{"compound": "one Rh atom on free-standing monolayer 1T-PtS2 with two S vacancies, one in each face and as close as they can be", "method": "RPBE on r²SCAN+rVV10 geometries", "remark": "not checked against measurements; the empty opening is metastable", "barrier to cross the sheet from its landing position [eV]": 1.79}
{"compound": "single Mn atom on suspended monolayer h-BN with a six-atom nanopore (one ring missing), 6 rim atoms each saturated by one H", "method": "RPBE on r²SCAN+rVV10 geometries", "remark": "not checked against measurements", "barrier to cross the sheet from its landing position [eV]": 1.31}
{"compound": "one Al atom on free-standing monolayer 1H-MoTe2 with two Te vacancies, one in each face and as close as they can be", "method": "HSE06+rVV10 on r²SCAN+rVV10 geometries", "remark": "not checked against measurements; may not be converged; a trap on the path costs more to leave; leaving the opening costs more; this method shows no barrier at that structure", "barrier to cross the sheet from its landing position [eV]": -0.04}
{"compound": "Ca adatom on free-standing graphene with a divacancy having 4 edge C atoms substituted by O", "method": "HSE06+rVV10 on r²SCAN+rVV10 geometries", "remark": "not checked against measurements", "barrier to cross the sheet from its landing position [eV]": 1.81}
{"compound": "one Cd atom on free-standing graphene with a divacancy whose 4 rim atoms are replaced by O", "method": "RPBE on r²SCAN+rVV10 geometries", "remark": "not checked against measurements", "barrier to cross the sheet from its landing position [eV]": 2.91}
{"compound": "one In atom on free-standing monolayer h-BN with a 21.8° tilt boundary of pentagons and heptagons, with B-B bonds", "method": "rev-vdW-DF2 on r²SCAN+rVV10 geometries", "remark": "not checked against measurements", "E_a for penetration of the sheet from above, from the landing site [eV]": 6.95, "out-of-plane diffusion barrier across the sheet from the bottom side, from the landing site [eV]": 6.85}
{"compound": "one Fe atom on a free-standing pristine PtSe2 monolayer with the octahedral 1T structure", "method": "RPBE on r²SCAN+rVV10 geometries", "remark": "not checked against measurements; may not be converged; a trap on the path costs more to leave", "barrier to cross the sheet from its landing position [eV]": 0.13}
{"compound": "Mo adatom on free-standing 1H-WS2 monolayer with a WS_3 vacancy cut from the upper face, one W removed with three of its S neighbours", "method": "HSE06+rVV10 on r²SCAN+rVV10 geometries", "remark": "not checked against measurements; the top is a crossing of two electronic states; assumes that the spin changes freely; leaving the opening costs more", "E_a for penetration of the sheet from above, from the landing site [eV]": 0.21, "out-of-plane diffusion barrier across the sheet from the bottom side, from the landing site [eV]": 0.82, "E_b for penetration through the sheet, from the most stable site [eV]": 0.85}
{"compound": "one scandium atom on a suspended hexagonal BN single layer with one nitrogen monovacancy", "method": "HSE06+rVV10 on r²SCAN+rVV10 geometries", "remark": "not checked against measurements; a trap on the path costs more to leave", "E_a for penetration of the sheet from above, from the landing site [eV]": 2.90, "out-of-plane diffusion barrier across the sheet from the bottom side, from the landing site [eV]": 2.90}
{"compound": "one Pt atom on a substrate-free 1T-HfS2 single layer with an isolated S vacancy in the upper atomic plane of S", "method": "r²SCAN+rVV10", "remark": "not checked against measurements", "E_a for penetration of the sheet from above, from the landing site [eV]": 2.96, "out-of-plane diffusion barrier across the sheet from the bottom side, from the landing site [eV]": 0.69}
{"compound": "one Li atom on free-standing monolayer 1H-MoS2 with O in place of one S of the upper face", "method": "HSE06+rVV10 on r²SCAN+rVV10 geometries", "remark": "not checked against measurements", "E_a for penetration of the sheet from above, from the landing site [eV]": 4.69, "out-of-plane diffusion barrier across the sheet from the bottom side, from the landing site [eV]": 4.26}
{"compound": "isolated Sb atom on defective free-standing ML GaS (one V_S, upper face)", "method": "r²SCAN+rVV10", "remark": "not checked against measurements; may not be converged", "E_a for penetration of the sheet from above, from the landing site [eV]": 4.03, "out-of-plane diffusion barrier across the sheet from the bottom side, from the landing site [eV]": 1.33}
{"compound": "one Pd atom on free-standing monolayer 1T-TiS2 with two S vacancies, one in each face and as close as they can be", "method": "rev-vdW-DF2 on r²SCAN+rVV10 geometries", "remark": "not checked against measurements; the empty opening is metastable; a trap on the path costs more to leave; assumes that the spin changes freely", "barrier to cross the sheet from its landing position [eV]": 0.35}
{"compound": "single Br atom on free-standing single-layer 1H-WS2 with a monovacancy in the upper S plane", "method": "HSE06-D3(BJ) on r²SCAN+rVV10 geometries", "remark": "r2SCAN+rVV10 missed the one such barrier measured; bonds of the sheet break open; the atom probably desorbs more easily than it passes; partly strain, at r2SCAN+rVV10's lattice constant", "barrier to pass through the sheet from where it lands (from above) [eV]": 8.70, "barrier to pass through the sheet from where it lands (from below) [eV]": 6.77}
{"compound": "one molybdenum atom on an unsupported, defect-free monolayer of 1H-NbS2", "method": "RPBE on rev-vdW-DF2 geometries", "remark": "not checked against measurements", "barrier to cross the sheet from its landing position [eV]": 1.90, "E_b for penetration through the sheet, from the most stable site [eV]": 2.08}
{"compound": "single Ni atom on suspended single-layer 1H-MoS2 with one V_S in the top face", "method": "HSE06+rVV10 on r²SCAN+rVV10 geometries", "remark": "not checked against measurements", "E_a for penetration of the sheet from above, from the landing site [eV]": 4.21, "out-of-plane diffusion barrier across the sheet from the bottom side, from the landing site [eV]": 2.95}
{"compound": "one Nb atom on free-standing graphene with a six-atom hole (one ring) whose 6 rim atoms each carry one H", "method": "rev-vdW-DF2 on r²SCAN+rVV10 geometries", "remark": "not checked against measurements; the highest hop lies on one face, not in the crossing; assumes that the spin changes freely", "barrier to cross the sheet from its landing position [eV]": 0.97}
{"compound": "one Re atom on a free-standing pristine PtS2 monolayer with the octahedral 1T structure", "method": "rev-vdW-DF2 on r²SCAN+rVV10 geometries", "remark": "not checked against measurements; assumes that the spin changes freely", "barrier to cross the sheet from its landing position [eV]": 1.36, "E_b for penetration through the sheet, from the most stable site [eV]": 1.61}
{"compound": "lone Li atom on free-standing graphene with a V3 trivacancy", "method": "HSE06+rVV10 on r²SCAN+rVV10 geometries", "remark": "not checked against measurements; leaving the opening costs more", "barrier to cross the sheet from its landing position [eV]": 0.33}
{"compound": "one V atom on free-standing monolayer 1H-MoS2 with a vacancy of one Mo and three of its S neighbours (cut from the upper face)", "method": "r²SCAN+rVV10", "remark": "not checked against measurements; the top is a crossing of two electronic states; leaving the opening costs more", "E_a for penetration of the sheet from above, from the landing site [eV]": 0.13, "out-of-plane diffusion barrier across the sheet from the bottom side, from the landing site [eV]": 0.32}
{"compound": "one Mo atom on free-standing monolayer 1H-WSe2 with one Se vacancy in the upper face", "method": "rev-vdW-DF2 on r²SCAN+rVV10 geometries", "remark": "not checked against measurements; the top is a crossing of two electronic states; from below, a trap on the path costs more to leave", "E_a for penetration of the sheet from above, from the landing site [eV]": 3.65, "out-of-plane diffusion barrier across the sheet from the bottom side, from the landing site [eV]": 0.39}
{"compound": "one Mn atom on free-standing monolayer 1H-TaS2 with O in place of one S of the upper face", "method": "RPBE on rev-vdW-DF2 geometries", "remark": "not checked against measurements; assumes that the spin changes freely", "E_a for penetration of the sheet from above, from the landing site [eV]": 2.91, "out-of-plane diffusion barrier across the sheet from the bottom side, from the landing site [eV]": 3.01}
{"compound": "lone Mn atom on a substrate-free pristine GaS single layer", "method": "HSE06+rVV10 on r²SCAN+rVV10 geometries", "remark": "not checked against measurements; a trap on the path costs more to leave; assumes that the spin changes freely", "barrier to cross the sheet from its landing position [eV]": 1.07}
{"compound": "one Cs atom adsorbed on free-standing monolayer graphene with a pentagon-heptagon grain boundary of tilt angle 21.8°", "method": "HSE06+rVV10 on r²SCAN+rVV10 geometries", "remark": "not checked against measurements; assumes that the spin changes freely", "barrier to cross the sheet from its landing position [eV]": 16.66}